Simulation summary

HSE06+D3 run on Al4Te3SeAt4 in P1, at 1 GPa finished: length of lattice vector a = 8.031 Å, unit-cell parameter b = 8.127 Å, lattice parameter c = 8.397 Å, mass density = 5.598 g cm⁻³, mean nearest-neighbour distance = 2.551 Å, shortest Al–neighbor distance in the first coordination shell = 2.456 Å
DD-r²SCANH run on Ti3Si4C7 in R3m, +2% biaxial strain in the (10-10) plane, other dimensions held finished: computed direct band gap = 1.894 eV
hybrid DFT (HSE06) run on Ga4As3Bi in P-43m finished: computed band gap = 0.2 eV
DFT (r2SCAN) run on Cs3Rb3Au4I2 in C2/m finished: volume per atom = 49 A^3/atom
DFT (r2SCAN) run on In3AlPSb3 in P3m1 (remark: metallic, and in good metals electrons carry most of the heat; the lattice part leaves out scattering by electrons, so may be too high) finished: frequency of the lowest Γ-point optical mode (negative values denote imaginary frequencies) = 28.76 cm^-1, isotropic average of the lattice thermal conductivity tensor at 300 K = 6.390 W/mK, in-plane (⊥ c) lattice thermal conductivity at 300 K = 6.785 W/mK, c-axis phonon thermal conductivity κ_ph at T = 300 K = 5.598 W/mK, κ_l,avg (300 K, no isotope scattering) = 6.412 W/mK
hybrid DFT (HSE06) run on Na4ZnAs2 in R-3m, -2.4% biaxial strain in the (0001) plane, other dimensions held finished: computed band gap = 1.2 eV
hybrid DFT (HSE06) run on BaInGa3 in I-4m2, +2% biaxial strain in the (001) plane finished: frequency of the lowest Γ-point optical mode (negative values denote imaginary frequencies) = 42.41 cm^-1
DFT (PBEsol) run on Sn2Si3C4Ge in P3m1, +0.5% uniaxial strain along [11-20] finished: DOS near E_F (about ±0.2 eV) = 0.109 states/eV per atom, E(ε) − E(0) = 0.237 meV/atom, uniaxial stress σ (positive in tension) = 1.117 GPa
PBEsol+D3(BJ) run on Lu4Te3S3 in Pm finished: hole effective mass (harmonic mean over directions) = 0.315 m_e
HSE06+D3 run on RhClIBr in C2 finished: mass density = 5.098 g cm⁻³, mean nearest-neighbour distance = 2.451 Å, length of lattice vector a = 6.463 Å, unit-cell parameter b = 10.85 Å, lattice parameter c = 6.666 Å, angle β between the conventional lattice vectors a and c = 105.9 degrees
DFT (r2SCAN) run on In2P2S2Te3Se3 in P1 (remark: doubtful) finished: ε_s = 11
DFT (r2SCAN) run on TaNb5N3 in Cm finished: electron-phonon coupling constant λ = 0.458, electronic MFP λ_e (T = 300 K) = 4.833 nm